F on O's site next to La on Hf's site in HfO2 (Pca21) (charge -1, spin 1/2, on the O site with 3 Hf at a mean 2.10 Å, about C1 symmetry, nucleus: Hf with 7 O at 2.05 to 2.25 Å, 3.14 Å from the atom with the most spin) was studied in DD-PBE0 on HSE06 geometries (remark: hardly checked against measurements for such a metal; this charge is never the stable one; the electron may be partly the host's own; the orbital term is left out, and may be large; the isotropic part lacks core polarization), where its isotropic component of the ¹⁷⁷Hf hyperfine tensor equals 1.84 MHz and its axial part (A∥ − A_iso)/2 of the ¹⁷⁷Hf hyperfine tensor equals 8.67 MHz.
Within PBEsol on HSE06 geometries, the F–F complex (FO–FO) in HZO (Pc, #7) (polar orthorhombic phase, Hf and Zr in alternate (001) planes, charge -1, spin 1/2, on the O site with 1 Hf and 2 Zr at a mean 2.11 Å and the O site with 1 Hf and 2 Zr at a mean 2.11 Å, about C1 symmetry, nucleus: Hf with 7 O at 2.04 to 2.23 Å, 3.5 Å from the atom with the most spin) (remark: hardly checked against measurements for such a metal; this charge is never the stable one; the isotropic part lacks core polarization) is found to have an isotropic component of the ¹⁷⁷Hf hyperfine tensor of -6.25 MHz and an axial part (A∥ − A_iso)/2 of the ¹⁷⁷Hf hyperfine tensor of 2.82 MHz.
Within r²SCAN on HSE06 geometries, the B–vacancy complex (BSi–VO) in zircon-type hafnium orthosilicate (charge +2, spin 1/2, about Cs symmetry, nucleus: Hf with 8 O at 2.10 to 2.26 Å, 4.15 Å from the atom with the most spin, mean of 2 alike) (remark: the isotropic part lacks core polarization) is found to have an isotropic component of the ¹⁷⁷Hf hyperfine tensor of -2.25 MHz and an axial part (A∥ − A_iso)/2 of the ¹⁷⁷Hf hyperfine tensor of -0.07 MHz.